According to TASK, an O vacancy with added F near the interface of SiO2 on the polar faces of 4H-SiC (model 3) (0.8 Å into the amorphous SiO2 from interface 1, the Si face, (0001), of 4H-SiC against SiO2) (remark: one site in one model; the passivant doesn't stay bonded at the defect; its depth differs with its charge; the same calculation in HSE06 missed its lab check) has a +1/0 CTL referenced to the 4H-SiC VBM of 1.41 eV.